First-principles data

Experiment gives ZnO (P63mc) an electron mass of 0.28 m_e (density-of-states).
Task: estimate the PBEsol result for wurtzite ZnO.
Answer: electron band mass 0.13 m_e

Task: estimate the PBE result for CsCl-type CsBr [#221] (at 8 GPa).
Answer: electron band mass 0.45 m_e